Computed values

Calculations on orthorhombic Cl4Na2Ti (Pbam) with r²SCAN+U yield a modulus of rigidity (G) of 13.3 GPa, an elastic modulus of 34.5 GPa, a Poisson's ratio σ of 0.30, a density of 2.44 g/cc, a bulk modulus (K) of 28.5 GPa and an A^U of 0.19.
Calculations on tetragonal Al2SiZr (I-4m2) with r²SCAN yield a modulus of rigidity (G) of 90.8 GPa, an elastic modulus of 216 GPa, a Poisson's ratio σ of 0.19, a density of 4.38 g/cc, a bulk modulus (K) of 117 GPa and an A^U of 0.24.
Calculations on trigonal HfMn3 (P3m1) with r²SCAN yield a modulus of rigidity (G) of 83.2 GPa, an elastic modulus of 187 GPa, a Poisson's ratio σ of 0.12, a density of 9.16 g/cc, a bulk modulus (K) of 82.7 GPa and an A^U of 0.04.
With r²SCAN+rVV10, we obtain for orthorhombic Cl5Cs2IrO (Cmcm) a modulus of rigidity (G) of 9.2 GPa, an elastic modulus of 23.8 GPa, a Poisson's ratio σ of 0.29, a density of 4.39 g/cc, a bulk modulus (K) of 19.1 GPa and an A^U of 0.43.
With r²SCAN, we obtain for orthorhombic Al3Cu2NiScZr2 (Amm2) a modulus of rigidity (G) of 66.9 GPa, an elastic modulus of 171 GPa, a Poisson's ratio σ of 0.28, a density of 5.60 g/cc, a bulk modulus (K) of 127 GPa and an A^U of 0.84.
Calculations on orthorhombic FeGaHf (Amm2) with r²SCAN yield a modulus of rigidity (G) of 83.2 GPa, an elastic modulus of 208 GPa, a Poisson's ratio σ of 0.25, a density of 10.9 g/cc, a bulk modulus (K) of 139 GPa and an A^U of 0.11.
Calculations on tetragonal Co2FeV (P4/mmm) with r²SCAN yield a modulus of rigidity (G) of 93.2 GPa, an elastic modulus of 241 GPa, a Poisson's ratio σ of 0.29, a density of 8.28 g/cc, a bulk modulus (K) of 192 GPa and an A^U of 2.3.
Calculations on tetragonal CMo2PrSi2 (P4/mmm) with r²SCAN yield a modulus of rigidity (G) of 103 GPa, an elastic modulus of 259 GPa, a Poisson's ratio σ of 0.26, a density of 6.86 g/cc, a bulk modulus (K) of 177 GPa and an A^U of 0.34.